Within hybrid DFT (HSE06), wurtsalt ZnZrN2 is found to have a computed bandgap energy of 3.21 eV.
triclinic CsU2O6 in P-1 was studied in r²SCAN+U, where its net magnetic moment μ equals 0.03 Bohr magnetons per atom.
tetragonal LuPd2Si2 in I4/mmm was studied in DFT (r2SCAN), where its nearest-neighbour Si–Si distance equals 2.29 Å, its nearest-neighbour bond length d(Pd–Si) equals 2.44 Å and its nearest-neighbour bond length d(Lu–Si) equals 3.10 Å.
hexagonal Ti4NiInN2 in P-6m2 was studied in DFT (r2SCAN), where its mean interband ε″ (800–2500 nm) equals 35.